DFT (PBEsol) gives nickel gallium germanide (Ni9GaGe2) (space group P-3m1, trigonal) a mixing energy relative to Ni3Ge and Ni3Ga in the Pm-3m structure of -0.774 meV/atom, a ν_VRH of 0.304, an isotropic aggregate V_P of 6.059 km/s, a v_t (polycrystal) of 3.216 km/s and a Debye temperature from elastic wave velocities of 481.7 K.